First-principles data

| compound | symmetry | case | functional | result |
|---|---|---|---|---|
| AlAg5 | P-3m1 | (10-10) face, 10.0 Å film | rev-vdW-DF2 | density of states within about 0.2 eV of the Fermi level 0.285 states/eV per atom |
| Mo2VO8 | P-3m1 | - | r²SCAN+rVV10 | energy of formation -2.23 eV/atom |